DFT results

supported Cu_5 cluster on surface-fluorinated α-Al2O3(0001) carrying 15.3 bridge-bonded F atoms/nm², lowest form found, unreacted with the surface by DFT-PBEsol (remark: the same calculation in r2SCAN+rVV10 missed its lab check) → energy per atom to break the cluster up completely into isolated adatoms on the surface 1.93 eV, ΔE for detaching one adatom to infinite separation on the surface 2.49 eV, energy per atom relative to the bulk metal 2.12 eV, per-atom atomisation energy of the adsorbed cluster into gas-phase atoms, leaving the clean slab 1.95 eV, energy to split into supported clusters of 3 and 2 atoms 2.80 eV
2-atom Mo cluster adsorbed on Si(111) whose top Si atoms each carry one CH3, lowest form found, unreacted with the surface by rev-vdW-DF2 (remark: the same calculation in r2SCAN+rVV10 missed its lab check; an atom lies within the surface; includes the cost of raising sunken adatoms to the surface; rests on an intact structure that is metastable against reacting with the surface) → energy per atom to break the cluster up completely into isolated adatoms on the surface -0.13 eV, ΔE for detaching one adatom to infinite separation on the surface -0.26 eV
clean distorted cubic TaN(100) surface with an adsorbed Sn_3 cluster, lowest form found, unreacted with the surface by RPBE (remark: the same calculation in r2SCAN+rVV10 missed its lab check; a soft, vacancy-free slab, unlike the real crystal) → energy per atom to break the cluster up completely into isolated adatoms on the surface 0.01 eV, ΔE for detaching one adatom to infinite separation on the surface -0.01 eV, per-atom atomisation energy of the adsorbed cluster into gas-phase atoms, leaving the clean slab 2.68 eV
3-atom Cu nanocluster on the Ge(100)-(2×1) surface whose dimer atoms are each terminated by one H, lowest form found, unreacted with the surface by rev-vdW-DF2 (remark: the same calculation in r2SCAN+rVV10 missed its lab check; an atom lies within the surface; includes the cost of raising sunken adatoms to the surface; rests on an intact structure that is metastable against reacting with the surface; the flat form isn't level) → energy per atom to break the cluster up completely into isolated adatoms on the surface 0.56 eV, ΔE for detaching one adatom to infinite separation on the surface 0.85 eV
Ru(0001)-supported W6 cluster, lowest form found, unreacted with the surface by r²SCAN+rVV10 (remark: this method missed its lab check; a larger cell may hold a lower, longer shape; the program warned about an electronic state) → energy per atom to break the cluster up completely into isolated adatoms on the surface 0.19 eV, ΔE for detaching one adatom to infinite separation on the surface 0.65 eV, energy per atom relative to the bulk metal 1.33 eV, per-atom atomisation energy of the adsorbed cluster into gas-phase atoms, leaving the clean slab 7.02 eV, energy to split into supported clusters of 4 and 2 atoms 1.40 eV, energy to split into supported clusters of 3 and 3 atoms 1.25 eV
Sn_3 on clean AlN(10-10), lowest form found, unreacted with the surface by DFT-PBEsol (remark: the same calculation in r2SCAN+rVV10 missed its lab check) → energy per atom to break the cluster up completely into isolated adatoms on the surface 0.47 eV, ΔE for detaching one adatom to infinite separation on the surface 0.94 eV
cluster of 5 Ir atoms on α-cristobalite SiO2(101) terminated by 2.4 OSi(CH3)3 and 2.4 OH groups per square nanometer, lowest form found, unreacted with the surface by r²SCAN+rVV10 (remark: this method missed its lab check; may include a change of the surface itself; an atom lies within the surface; rests on an intact structure that is metastable against reacting with the surface) → energy per atom to break the cluster up completely into isolated adatoms on the surface 2.23 eV, ΔE for detaching one adatom to infinite separation on the surface 2.87 eV, energy per atom relative to the bulk metal 3.50 eV, per-atom atomisation energy of the adsorbed cluster into gas-phase atoms, leaving the clean slab 4.08 eV, energy to split into supported clusters of 3 and 2 atoms 3.75 eV
Cu(100)-supported Ag2 cluster, lowest form found, unreacted with the surface by RPBE (remark: the same calculation in r2SCAN+rVV10 missed its lab check) → energy per atom to break the cluster up completely into isolated adatoms on the surface 0.08 eV, ΔE for detaching one adatom to infinite separation on the surface 0.15 eV, energy per atom relative to the bulk metal 0.05 eV, per-atom atomisation energy of the adsorbed cluster into gas-phase atoms, leaving the clean slab 1.97 eV
Ru_2 cluster on uncovered β-Mo2N(001), lowest form found, unreacted with the surface by DFT-PBEsol (remark: the same calculation in r2SCAN+rVV10 missed its lab check; rests on an intact structure that is metastable against reacting with the surface) → energy per atom to break the cluster up completely into isolated adatoms on the surface 0.01 eV, ΔE for detaching one adatom to infinite separation on the surface 0.02 eV, energy per atom relative to the bulk metal 1.70 eV, per-atom atomisation energy of the adsorbed cluster into gas-phase atoms, leaving the clean slab 6.07 eV
Mo(110)-supported Ru5 cluster, lowest form found, unreacted with the surface by r²SCAN+rVV10 (remark: this method missed its lab check) → energy per atom to break the cluster up completely into isolated adatoms on the surface 0.09 eV, ΔE for detaching one adatom to infinite separation on the surface 0.11 eV, energy per atom relative to the bulk metal 0.37 eV, per-atom atomisation energy of the adsorbed cluster into gas-phase atoms, leaving the clean slab 6.30 eV, energy to split into supported clusters of 3 and 2 atoms 0.32 eV
cluster of 3 Au atoms on TiN(111) where the next N layer is replaced in full by NH, lowest form found, unreacted with the surface by DFT-PBEsol (remark: the same calculation in r2SCAN+rVV10 missed its lab check; an idealized termination) → energy per atom to break the cluster up completely into isolated adatoms on the surface 0.52 eV, ΔE for detaching one adatom to infinite separation on the surface 0.89 eV, energy per atom relative to the bulk metal 1.49 eV, per-atom atomisation energy of the adsorbed cluster into gas-phase atoms, leaving the clean slab 2.24 eV
supported Cu_2 cluster on W(110) with a half-monolayer (2×1) adlayer of O in 3-fold hollows, lowest form found, unreacted with the surface by RPBE (remark: the same calculation in r2SCAN+rVV10 missed its lab check) → energy per atom to break the cluster up completely into isolated adatoms on the surface 0.13 eV, ΔE for detaching one adatom to infinite separation on the surface 0.25 eV, energy per atom relative to the bulk metal 0.59 eV, per-atom atomisation energy of the adsorbed cluster into gas-phase atoms, leaving the clean slab 2.45 eV
Sn6 cluster adsorbed on monolayer MoS2, lowest form found, unreacted with the surface by r²SCAN+rVV10 (remark: this method missed its lab check) → energy per atom to break the cluster up completely into isolated adatoms on the surface 1.61 eV, ΔE for detaching one adatom to infinite separation on the surface 2.30 eV, per-atom atomisation energy of the adsorbed cluster into gas-phase atoms, leaving the clean slab 2.79 eV, energy to split into supported clusters of 4 and 2 atoms 2.75 eV, energy to split into supported clusters of 3 and 3 atoms 2.89 eV
Sn 2-atom cluster on the bare (001) face of tetragonal W2N (β-Mo2N-type), lowest form found, unreacted with the surface by DFT-PBEsol (remark: the same calculation in r2SCAN+rVV10 missed its lab check; the surface is metastable, as it has a lower form) → energy per atom to break the cluster up completely into isolated adatoms on the surface -0.51 eV, ΔE for detaching one adatom to infinite separation on the surface -1.03 eV
a 3-atom Ni cluster on bare monoclinic HfO2(-111), lowest form found, unreacted with the surface by r²SCAN+rVV10 (remark: this method missed its lab check; rests on an intact structure that is metastable against reacting with the surface) → energy per atom to break the cluster up completely into isolated adatoms on the surface 0.89 eV, ΔE for detaching one adatom to infinite separation on the surface 1.20 eV
a 4-atom W cluster on Ag(111), lowest form found, unreacted with the surface by RPBE (remark: the same calculation in r2SCAN+rVV10 missed its lab check) → energy per atom to break the cluster up completely into isolated adatoms on the surface 2.76 eV, energy per atom relative to the bulk metal 3.04 eV, per-atom atomisation energy of the adsorbed cluster into gas-phase atoms, leaving the clean slab 4.61 eV, energy to split into supported clusters of 2 and 2 atoms 4.04 eV
a 5-atom Rh cluster on bare rutile TiO2(110), lowest form found, unreacted with the surface by r²SCAN+rVV10 (remark: this method missed its lab check; the program warned about an electronic state; depends on the slab's thickness) → energy per atom to break the cluster up completely into isolated adatoms on the surface 1.18 eV, ΔE for detaching one adatom to infinite separation on the surface 1.80 eV, energy per atom relative to the bulk metal 1.96 eV, per-atom atomisation energy of the adsorbed cluster into gas-phase atoms, leaving the clean slab 3.83 eV, energy to split into supported clusters of 3 and 2 atoms 2.19 eV